When tBuOH adsorbed on bare TiN(100) (molecularly adsorbed at 0.86 per nm²) is calculated with r2SCAN+rVV10, the shortest bond from adsorbate O to surface Ti is 2.28 Å, the largest change in C-O bond length on adsorption is 0.019 Å and the largest change in O-H bond length on adsorption is 0.010 Å.